Simulation summary

When a (110) slab of Ti2PdCu2 intermetallic (No. 129) (9.0 Å film) is calculated with r²SCAN, the WF is 4.49 eV.